Computed values

Crystal  Method  Remark  Result
cubic VN(100)/trigonal SrMg2N2(10-11)  r2SCAN+rVV10 with HSE06 band edges  this method failed a lab check: a barrier's change between two metals on one substrate  Ec − EF at the interface 1.31 eV; EF − Ev at the interface 1.64 eV
monolayer arsenene on HfTe2  r2SCAN+rVV10 with HSE06 band edges  this method failed a lab check: a barrier's change between two contacts, against spectra  Ec − EF at the interface 1.25 eV; EF − Ev at the interface 0.851 eV
TaN(10-10) (P-6m2)/orthorhombic PtF4(100)  r2SCAN+rVV10 with HSE06 band edges  this method failed a lab check: a barrier's change between two metals on one substrate  Ec − EF at the interface 1.08 eV; EF − Ev at the interface 2.22 eV
fcc Rh(111)/orthorhombic InS(010), lattice match 2  r2SCAN+rVV10 with HSE06 band edges  this method failed a lab check: a barrier's change between two metals on one substrate  Ec − EF at the interface 0.375 eV; EF − Ev at the interface 1.51 eV
single-layer HfS2 in contact with Pt(111)  r2SCAN+rVV10 with HSE06 band edges  the sheet didn't stay whole; this method failed a lab check: a barrier's change between two contacts, against spectra  Ec − EF at the interface 0.911 eV; EF − Ev at the interface 1.14 eV
trigonal Sb2Te(0001)/tetragonal FeGa3(111)  r2SCAN+rVV10 with HSE06 band edges  this method failed a lab check: a barrier's change between two metals on one substrate  Ec − EF at the interface 0.294 eV; EF − Ev at the interface 0.627 eV
δ-NbN(100)/wurtz-stannite Cu2CdSiS4(010)  r2SCAN+rVV10 with HSE06 band edges  this method failed a lab check: a barrier's change between two metals on one substrate  Ec − EF at the interface 0.396 eV; EF − Ev at the interface 1.96 eV
single-layer MoSSe (Se side down) in contact with IrO2(110)  r2SCAN+rVV10 with HSE06 band edges  this method failed a lab check: a barrier's change between two contacts, against spectra  Ec − EF at the interface 1.78 eV; EF − Ev at the interface 0.168 eV
hexagonal Cr2AlC(0001)/hexagonal WS2(0001)  r2SCAN+rVV10 with HSE06 band edges  this method failed a lab check: a barrier's change between two metals on one substrate  Ec − EF at the interface 0.596 eV; EF − Ev at the interface 0.908 eV
orthorhombic PtSi(011)/trigonal BaZnO2(0001), lattice match 2  r2SCAN+rVV10 with HSE06 band edges  this method failed a lab check: a barrier's change between two metals on one substrate  Ec − EF at the interface 0.815 eV; EF − Ev at the interface 3.17 eV
Fe(110) on LaAlO3(10−14) (rhombohedral perovskite structure)  r2SCAN+rVV10 with HSE06 band edges  -  Ec − EF at the interface 1.33 eV
AuGa2 on InAlAs2(001)  r2SCAN with HSE06 band edges  this method failed a lab check: a barrier's change between two contacts on one III–V crystal; this method failed a lab check: a barrier's change between two nitrides or other such compounds on Si or Ge  Ec − EF at the interface 0.686 eV; EF − Ev at the interface 0.674 eV
Fm-3m ScS(100) on P-4m2 AlGaAs2(001) [zincblende (100)]  r2SCAN+rVV10 with HSE06 band edges  this method failed a lab check: a barrier's change between two metals on one substrate  Ec − EF at the interface 0.715 eV; EF − Ev at the interface 1.04 eV
fcc Al(110)/orthorhombic Ag2GeO3(010), lattice match 3  r2SCAN+rVV10 with HSE06 band edges  this method failed a lab check: a barrier's change between two metals on one substrate  Ec − EF at the interface -0.206 eV; EF − Ev at the interface 1.44 eV
WC-type MoP(0001)/cubic SrMnO3(111)  r2SCAN+rVV10 with HSE06 band edges  this method failed a lab check: a barrier's change between two metals on one substrate  Ec − EF at the interface 0.116 eV; EF − Ev at the interface 1.83 eV
cubic LaB6(111)/trigonal InSiTe3(0001)  r2SCAN+rVV10 with HSE06 band edges  this method failed a lab check: a barrier's change between two metals on one substrate  Ec − EF at the interface 0.112 eV; EF − Ev at the interface 0.761 eV